r2SCAN meta-GGA gives Na2AcBiSe4 (P2/m) a lattice constant a of 7.451 Å, a lattice constant b of 4.362 Å and a lattice constant c of 7.525 Å.
r2SCAN meta-GGA gives Hf2C (Fd-3m) a lattice constant a of 9.244 Å, a density of 12.41 g/cm³, a mean distance to the nearest neighbour of 2.261 Å and a shortest distance between two atoms of 2.261 Å.
r2SCAN meta-GGA gives MoNb5Ti2 (I4/mmm) a lattice constant a of 4.599 Å and a lattice constant c of 13.18 Å.
r2SCAN meta-GGA predicts that Fe3Ge (Pm-3n) has a lattice constant a of 4.627 Å.
DFT (PBEsol) gives ordered Cd0.5Hg0.5S0.5Se0.5 (Cm) a lattice constant a of 27.72 Å, a lattice constant b of 4.229 Å and a lattice constant c of 7.317 Å.
r2SCAN meta-GGA gives Ti2Hf3C2N3 (Imm2) a lattice constant a of 3.159 Å, a lattice constant b of 4.485 Å and a lattice constant c of 15.74 Å.
r2SCAN+D3(BJ) gives SnZrSe4 (Pmn21) a lattice constant a of 3.793 Å, a lattice constant b of 6.688 Å, a lattice constant c of 12.43 Å, a density of 5.535 g/cm³, a mean distance to the nearest neighbour of 2.688 Å and a mean spacing of the layers of 6.217 Å.
r2SCAN meta-GGA gives S substituting for Se (next to 2 Ga and 2 In) in In3Ga3Se8 (R-3m) (1 in 16) a lattice constant a of 7.965 Å, a lattice constant c of 18.89 Å, a mean distance from the doped site to its 4 nearest neighbours of 2.588 Å and a change in volume per atom of -0.933 %.
r2SCAN meta-GGA gives a manganese-on-copper substitution in ordered CuGa0.5Al0.5Te2 (I-42m) (on 1 of 8 sublattice sites) a lattice constant a of 6.107 Å, a lattice constant c of 12.02 Å, a mean distance from the doped site to its 4 nearest neighbours of 2.707 Å and a change in volume per atom of 2.281 %.
r2SCAN meta-GGA gives ZnKSb (P-6m2) a lattice constant a of 4.510 Å and a lattice constant c of 5.368 Å.
r2SCAN meta-GGA predicts that a cadmium-on-tin substitution in Sn4CuRu (Fmmm) (on 1 of 16 sublattice sites) has a lattice constant a of 9.287 Å, a lattice constant b of 9.370 Å, a lattice constant c of 11.08 Å, a mean distance from the doped site to its 13 nearest neighbours of 3.152 Å and a change in volume per atom of -0.347 %.
r2SCAN meta-GGA predicts that hcp Hf has a lattice constant a of 3.195 Å and a lattice constant c of 5.031 Å. Measurements on it find a = 3.2, c = 5.07 Å (hcp, 298 K).
r2SCAN meta-GGA predicts that Cu2GeSe3 (Cmc21) has a lattice constant a of 11.72 Å, a lattice constant b of 6.790 Å and a lattice constant c of 6.499 Å.
HSE06 hybrid DFT gives Li2CsSb (Pmmn) a lattice constant a of 4.800 Å, a lattice constant b of 7.542 Å, a lattice constant c of 7.028 Å, a density of 3.506 g/cm³, a mean distance to the nearest neighbour of 3.002 Å and a shortest distance between two atoms of 2.787 Å.
r2SCAN+D3(BJ) gives Sb substituting for S (next to 2 In and 1 Sc) in ScInS3 (Cc) (1 in 18) a lattice constant a of 3.891 Å, a lattice constant b of 19.52 Å, a lattice constant c of 6.316 Å, a mean distance from the doped site to its 3 nearest neighbours of 2.922 Å and a change in volume per atom of 3.184 %.
r2SCAN+D3(BJ) gives an arsenic-on-selenium substitution (site 1 of 4) in Sn3Ti2S6Se4 (P3m1) (on 1 of 12 sublattice sites) a lattice constant a of 3.618 Å, a lattice constant c of 30.07 Å, a mean distance from the doped site to its 3 nearest neighbours of 2.683 Å and a change in volume per atom of -0.201 %.
r2SCAN meta-GGA predicts that a mercury-on-gallium substitution (site 1 of 3) in Ga5Zr3 (Cmcm) (on 1 of 20 sublattice sites) has a lattice constant a of 8.848 Å, a lattice constant b of 7.142 Å, a lattice constant c of 9.089 Å, a mean distance from the doped site to its 11 nearest neighbours of 2.903 Å and a change in volume per atom of 1.204 %.
HSE06 hybrid DFT predicts that SnAg2BaS2Se2 (C2) has a lattice constant a of 10.88 Å, a lattice constant b of 7.436 Å, a lattice constant c of 6.995 Å, a density of 5.298 g/cm³, a mean distance to the nearest neighbour of 2.571 Å and a mean distance from Ba to its 8 nearest neighbours of 3.411 Å.
r2SCAN meta-GGA gives padmaite (BiPdSe) a lattice constant a of 6.498 Å. In experiments on it, a = 6.448 Å (padmaite).
r2SCAN meta-GGA gives a vanadium-on-zirconium substitution in Mo3Zr3N4 (R32) (on 1 of 12 sublattice sites) a lattice constant a of 5.269 Å, a lattice constant c of 15.65 Å, a mean distance from the doped site to its 4 nearest neighbours of 2.151 Å and a change in volume per atom of -1.314 %.
r2SCAN meta-GGA gives Rh4Fe (I4/mmm) (remark: not the ground state) a lattice constant a of 2.696 Å and a lattice constant c of 18.60 Å.
DFT (PBEsol) gives Li substituting for Al in Pd2Al (Pnma) (1 in 8) a lattice constant a of 5.364 Å, a lattice constant b of 4.056 Å, a lattice constant c of 7.742 Å, a mean distance from the doped site to its 10 nearest neighbours of 2.651 Å and a change in volume per atom of -0.686 %.
r2SCAN meta-GGA predicts that a sulfur-on-oxygen substitution in SnZrBa2O6 (I4/mmm) (on 1 of 18 sublattice sites) has a lattice constant a of 5.904 Å, a lattice constant c of 8.632 Å, a mean distance from the doped site to its 2 nearest neighbours of 2.435 Å and a change in volume per atom of 4.054 %.
r2SCAN meta-GGA predicts that C substituting for N (next to 3 Hf and 3 Mo) in HfZrMoN3 (P63mc) (1 in 24) has a lattice constant a of 3.053 Å, a lattice constant c of 16.61 Å, a mean distance from the doped site to its 6 nearest neighbours of 2.236 Å and a change in volume per atom of 0.113 %.